Computed values

[r²SCAN, from the Fermi surface] Ti5Rh6Cu (Immm): mean plasma frequency = 3.36 eV
[r²SCAN, from the Fermi surface] orthorhombic GdCu₃Al₂ (Cmmm): mean plasma frequency = 4.98 eV
[r²SCAN, from the Fermi surface] monoclinic Co₇Al₃ (C2/m): mean plasma frequency = 5.40 eV
[r²SCAN, from the Fermi surface] PrNi2Si2 (I4/mmm): mean plasma frequency = 4.83 eV
[r²SCAN, from the Fermi surface] triclinic Sc₃Ni₂ (P1̄): mean plasma frequency = 1.77 eV
[r²SCAN, from the Fermi surface] orthorhombic ScCoSi (Pnma): mean plasma frequency = 1.32 eV
[r²SCAN, from the Fermi surface] tetragonal MnFe₃Al₄ (I4/mmm): mean plasma frequency = 3.34 eV
[r²SCAN, from the Fermi surface] tetragonal Fe₃Co₄ (I4/mmm): mean plasma frequency = 6.80 eV
[r²SCAN, from the Fermi surface] rhombohedral Ho₂Rh₃Ga (R3̄m): mean plasma frequency = 3.89 eV
[r²SCAN, from the Fermi surface] CsCl-type LuIr: mean plasma frequency = 3.91 eV
[r²SCAN, from the Fermi surface] orthorhombic ScRh₂Sn₂ (Pmmn): mean plasma frequency = 3.80 eV
[r²SCAN, from the Fermi surface] hexagonal Er₂MnIr₃ (P6₃/mmc): mean plasma frequency = 1.71 eV
[r²SCAN, from the Fermi surface] orthorhombic YNi₅Al₇ (Imm2): mean plasma frequency = 2.66 eV
[r²SCAN, from the Fermi surface] orthorhombic Ti₃Rh₅ (Pbam): mean plasma frequency = 3.06 eV
[r²SCAN, from the Fermi surface] cubic ScRh₇ (Fm3̄m): mean plasma frequency = 6.86 eV
[r²SCAN, from the Fermi surface] rhombohedral YSc₃Ni₄ (R3̄m): mean plasma frequency = 4.65 eV